{"formula": "missing O atom with S added, near the boundary of amorphous SiO2 on amorphous InGaZnO4 (model 2)", "case": "a-InGaZnO4 side of interface 2, d = 1.3 Å", "xc": "HISS", "remark": "one site in one model; includes a wider rearrangement of the stack; its depth differs with its charge; the same calculation in HSE06 missed its lab check", "transition level above valence band of amorphous InGaZnO4 (+2/0) [eV]": 2.40}